## FeMnO₃ in C2
r2SCAN+U results
highest magnetic moment on any atom: 3.90 μ_B
saturation magnetisation μ_0M_s: 0.00 T
energy of the lowest non-ferromagnetic order relative to the ferromagnetic state: -135 meV per magnetic atom